Q: What does HSE06 give for substitutional Nb (Nb$_{\mathrm{C}}$) in cubic diamond (carbon) (charge -1, spin 1, about Td symmetry, nucleus: C with 4 C at 1.52 to 1.55 Å, 3.94 Å from the atom with the most spin, mean of 12 alike)?
A: The ¹³C isotropic hyperfine parameter a$_{iso}$ is 1.37 MHz, the dipolar part of the ¹³C hyperfine interaction, (A∥ − A$_{iso}$)/2 is 0.43 MHz, the Voronoi spin population of the atom is 0.004 electrons and the p-orbital spin population in the atom's PAW sphere is 0.002 electrons.

Task: estimate the PBEsol on HSE06 geometries result for a B substitutional on Si adjacent to a Be substitutional on Si (B$_{\mathrm{Si}}$–Be$_{\mathrm{Si}}$) in 4H-carborundum [P6$_{3}$mc] (4H polytype, charge 0, spin 1/2, on the hexagonal site of Si and the hexagonal site of Si, about C1 symmetry, nucleus: C with 1 Be at 1.82 Å and 3 Si at 1.86 to 1.87 Å, with the most spin) (remark: the cell is far too small for this state).
Answer: ¹³C isotropic hyperfine parameter a$_{iso}$ 4.71 MHz, dipolar part of the ¹³C hyperfine interaction, (A∥ − A$_{iso}$)/2 6.20 MHz and Voronoi spin population of the atom 0.060 electrons